- La2RhPtGe4 in Amm2: r2SCAN La 5d contribution to N(EF) in states per eV per La atom 0.51, La 4f contribution to N(EF) in states per eV per La atom 0.090, Rh 4d contribution to N(EF) in states per eV per Rh atom 0.41, Pt 5d contribution to N(EF) in states per eV per Pt atom 0.22, Ge 4s contribution to N(EF) in states per eV per Ge atom 0.049, Ge 4p contribution to N(EF) in states per eV per Ge atom 0.31
- triclinic francium hafnium chloride (FrHfCl₁₄) in P1, no. 1: r²SCAN+rVV10 Hf 5d contribution to N(EF) in states per eV per Hf atom 0.016, Cl 3p contribution to N(EF) in states per eV per Cl atom 0.55
- Ba2Zn6Si3 in P-62m: r2SCAN Ba 5d contribution to N(EF) in states per eV per Ba atom 0.56, Zn 3d contribution to N(EF) in states per eV per Zn atom 0.006, Si 3p contribution to N(EF) in states per eV per Si atom 0.18
- orthorhombic WNb₃Te₆Se₂ in Imm2, no. 44: r²SCAN+rVV10 Nb 4d contribution to N(EF) in states per eV per Nb atom 0.58, W 5d contribution to N(EF) in states per eV per W atom 0.90, Te 5s contribution to N(EF) in states per eV per Te atom 0.013, Te 5p contribution to N(EF) in states per eV per Te atom 0.20, Se 4p contribution to N(EF) in states per eV per Se atom 0.15
- Cu2AsS3 in Cc: r2SCAN Cu 3d contribution to N(EF) in states per eV per Cu atom 0.69, As 4s contribution to N(EF) in states per eV per As atom 0.15, As 4p contribution to N(EF) in states per eV per As atom 0.21, S 3p contribution to N(EF) in states per eV per S atom 0.73
- orthorhombic intermetallic MgAg₆Al₅ in Cmmm, no. 65: r2SCAN Ag 4d contribution to N(EF) in states per eV per Ag atom 0.060, Al 3p contribution to N(EF) in states per eV per Al atom 0.29
- kappa-phase Mo₄Hf₉P: r2SCAN Hf 5d contribution to N(EF) in states per eV per Hf atom 0.54, Mo 4d contribution to N(EF) in states per eV per Mo atom 0.54, P 3p contribution to N(EF) in states per eV per P atom 0.052
- tetragonal Nb₅B₂Sb in I4/mcm, no. 140: r2SCAN Nb 4d contribution to N(EF) in states per eV per Nb atom 0.40, B 2p contribution to N(EF) in states per eV per B atom 0.057, Sb 5s contribution to N(EF) in states per eV per Sb atom 0.010, Sb 5p contribution to N(EF) in states per eV per Sb atom 0.027
- cubic palladium rhodium antimonide (Pd₂RhSb) in F4̄3m, no. 216: r2SCAN Pd 4d contribution to N(EF) in states per eV per Pd atom 0.32, Rh 4d contribution to N(EF) in states per eV per Rh atom 0.99, Sb 5s contribution to N(EF) in states per eV per Sb atom 0.047, Sb 5p contribution to N(EF) in states per eV per Sb atom 0.41
- tetragonal yttrium cobalt ruthenium carbide (YCo₂RuC) in P4/mmm, no. 123: r2SCAN Y 4d contribution to N(EF) in states per eV per Y atom 0.072, Co 3d contribution to N(EF) in states per eV per Co atom 0.67, Ru 4d contribution to N(EF) in states per eV per Ru atom 0.53, C 2p contribution to N(EF) in states per eV per C atom 0.096
- rhombohedral intermetallic Sc₄MgCuGa₂ in R3̄m, no. 166: r2SCAN Sc 3d contribution to N(EF) in states per eV per Sc atom 1.11, Cu 3d contribution to N(EF) in states per eV per Cu atom 0.18, Ga 4s contribution to N(EF) in states per eV per Ga atom 0.015, Ga 4p contribution to N(EF) in states per eV per Ga atom 0.069
- tetragonal calcium platinum aluminum silicide (Ca₂Pt₄AlSi₃) in P4̄m2, no. 115: r2SCAN Ca 3d contribution to N(EF) in states per eV per Ca atom 0.43, Pt 5d contribution to N(EF) in states per eV per Pt atom 0.40, Al 3p contribution to N(EF) in states per eV per Al atom 0.43, Si 3p contribution to N(EF) in states per eV per Si atom 0.49
- tetragonal ordered Pd₇In₀.₅Ga₀.₅ in P4/mmm, no. 123: r2SCAN Pd 4d contribution to N(EF) in states per eV per Pd atom 1.07, In 5s contribution to N(EF) in states per eV per In atom 0.055, In 5p contribution to N(EF) in states per eV per In atom 0.18, Ga 4s contribution to N(EF) in states per eV per Ga atom 0.063, Ga 4p contribution to N(EF) in states per eV per Ga atom 0.20
- orthorhombic Fe₂ZrGeC in Cmcm, no. 63: r2SCAN Zr 4d contribution to N(EF) in states per eV per Zr atom 0.41, Fe 3d contribution to N(EF) in states per eV per Fe atom 0.43, Ge 4s contribution to N(EF) in states per eV per Ge atom 0.009, Ge 4p contribution to N(EF) in states per eV per Ge atom 0.074, C 2p contribution to N(EF) in states per eV per C atom 0.079
- Sc7Bi in Fm-3m: r2SCAN Sc 3d contribution to N(EF) in states per eV per Sc atom 1.01, Bi 6s contribution to N(EF) in states per eV per Bi atom 0.003, Bi 6p contribution to N(EF) in states per eV per Bi atom 0.075
- hexagonal praseodymium gold germanide (PrAuGe) in P6₃mc, no. 186: r2SCAN Pr 5d contribution to N(EF) in states per eV per Pr atom 0.54, Au 5d contribution to N(EF) in states per eV per Au atom 0.038, Ge 4s contribution to N(EF) in states per eV per Ge atom 0.007, Ge 4p contribution to N(EF) in states per eV per Ge atom 0.13
- monoclinic intermetallic SrRuAl₁₁ in C2/m, no. 12: r2SCAN Sr 4d contribution to N(EF) in states per eV per Sr atom 0.32, Ru 4d contribution to N(EF) in states per eV per Ru atom 0.60, Al 3p contribution to N(EF) in states per eV per Al atom 0.23
- tetragonal intermetallic ScRu₂Ga₂ in P4/mbm, no. 127: r2SCAN Sc 3d contribution to N(EF) in states per eV per Sc atom 0.19, Ru 4d contribution to N(EF) in states per eV per Ru atom 0.52, Ga 4s contribution to N(EF) in states per eV per Ga atom 0.011, Ga 4p contribution to N(EF) in states per eV per Ga atom 0.14
- tetragonal intermetallic Mg₂Zn in I4/mcm, no. 140: r2SCAN Zn 3d contribution to N(EF) in states per eV per Zn atom 0.006
- monoclinic mercury platinum chloride (HgPtCl₅) in C2/c, no. 15: r²SCAN+rVV10 Hg 5d contribution to N(EF) in states per eV per Hg atom 0.002, Pt 5d contribution to N(EF) in states per eV per Pt atom 0.25, Cl 3p contribution to N(EF) in states per eV per Cl atom 0.045
- orthorhombic intermetallic Mg₃Ag₂Ga₂ in Immm, no. 71: r2SCAN Ag 4d contribution to N(EF) in states per eV per Ag atom 0.036, Ga 4s contribution to N(EF) in states per eV per Ga atom 0.063, Ga 4p contribution to N(EF) in states per eV per Ga atom 0.45
- monoclinic intermetallic Zr₂Rh₃Al₉ in C2/c, no. 15: r2SCAN Zr 4d contribution to N(EF) in states per eV per Zr atom 0.52, Rh 4d contribution to N(EF) in states per eV per Rh atom 0.10, Al 3p contribution to N(EF) in states per eV per Al atom 0.049
- orthorhombic lanthanum silver zinc silicide (La₃Ag₂Zn₂Si₄) in Immm, no. 71: r2SCAN La 5d contribution to N(EF) in states per eV per La atom 0.98, La 4f contribution to N(EF) in states per eV per La atom 0.083, Ag 4d contribution to N(EF) in states per eV per Ag atom 0.080, Zn 3d contribution to N(EF) in states per eV per Zn atom 0.020, Si 3p contribution to N(EF) in states per eV per Si atom 0.26
- tetragonal HgS (mercuric sulfide) in P4₂/mnm, no. 136: r²SCAN+rVV10 Hg 5d contribution to N(EF) in states per eV per Hg atom 0.001, S 3p contribution to N(EF) in states per eV per S atom 0.003